{"formula": "HfZrTi2O8", "sg": "Imm2", "xc": "DFT-r2SCAN", "V/N [Å³/atom]": 12}